Computed values

Mg2Pd3O8 in P63mc, Cu substituting for Pd, 1 in 6
functional: DFT (PBEsol)
substitution energy: 0.67 eV

CuSnO₂ in P4mm, No. 99, Au_Cu, 1 out of 8
functional: PBE+D3(BJ)
substitution energy: 1.39 eV

BaSrBi₆ in P4/mmm, No. 123, Lu_Ba, 1 out of 4
functional: PET-MAD-S 1.6 (machine-learned potential)
substitution energy: 1.16 eV

Hf₃CN₂ in P-3m1, No. 164, B_C, 1 out of 4
functional: PET-MAD-S 1.6 (machine-learned potential)
substitution energy: 0.99 eV